HSE06 gives orthorhombic strontium thioaluminate (Cccm) a calculated VBM–CBM gap of 5.00 eV.